EuMnOS (space group P63mc, No. 186) by DFT-r2SCAN => energy of formation -2.19 eV per atom
C11H9AgCl4N2O2 (space group P21, No. 4) by r2SCAN+rVV10 => energy of formation -0.19 eV per atom
Y10Ga3As3 (space group P-62m, No. 189) by DFT-r2SCAN => energy of formation -0.95 eV per atom
EuSn3I8 (space group R-3m, No. 166) by r2SCAN+rVV10 => energy of formation -0.85 eV per atom
SrCd3Br8 (space group R-3m) by r2SCAN+rVV10 => energy of formation -1.35 eV per atom
CaRhCuGe2 (space group I-4m2, No. 119) by DFT-r2SCAN => energy of formation -0.57 eV per atom
PrNi5 (space group P6/mmm, No. 191) by DFT-r2SCAN => energy of formation -0.22 eV per atom [experimental value: formation enthalpy = -160.6 kJ/mol (CaCu5 type)]
Sc10Ga3Te3 (space group P-62m, No. 189) by DFT-r2SCAN => energy of formation -0.81 eV per atom
Fe5Co6Ir (space group Cmmm) by DFT-r2SCAN => energy of formation -0.17 eV per atom
Cs2RbMn2Cl7 (space group I4/mmm) by r2SCAN+U+rVV10 => energy of formation -2.02 eV per atom
Rb3Y2ScO6 (space group C2/m) by DFT-r2SCAN => energy of formation -2.94 eV per atom
FrAsS3 (space group Immm, No. 71) by r2SCAN+rVV10 => energy of formation -0.60 eV per atom
Gd3NiSi2 (space group Pnma) by DFT-r2SCAN => energy of formation -0.76 eV per atom
NbCoGa (space group R3m, No. 160) by DFT-r2SCAN => energy of formation -0.26 eV per atom
La2Pd4Sn3Ge (space group P-4m2, No. 115) by DFT-r2SCAN => energy of formation -0.84 eV per atom
Y3NiGa3Ge2 (space group P-62m) by DFT-r2SCAN => energy of formation -0.78 eV per atom
Co3Ni2Ir4 (space group C2/m) by DFT-r2SCAN => energy of formation 0.05 eV per atom
La2InBi4 (space group P-4m2, No. 115) by r2SCAN+rVV10 => energy of formation -0.75 eV per atom
Mg3MnTa3N8 (space group R-3m, No. 166) by DFT-r2SCAN => energy of formation -1.13 eV per atom
orthorhombic KCN (space group Pmmn, No. 59) by DFT-r2SCAN => energy of formation -0.38 eV per atom [experimental value: KCN (Fm-3m): formation enthalpy = -112.63 kJ/mol, or -0.38911 eV/atom (298 K)]
CsSrFe2Br8 (space group P-1) by r2SCAN+U+rVV10 => energy of formation -1.31 eV per atom
Fr2TlInCl6 (space group Fm-3m) by r2SCAN+rVV10 => energy of formation -1.81 eV per atom
Cs4LaI7 (space group C2/m) by r2SCAN+rVV10 => energy of formation -1.74 eV per atom
Sr2MgAg16 (space group R3m) by DFT-r2SCAN => energy of formation -0.13 eV per atom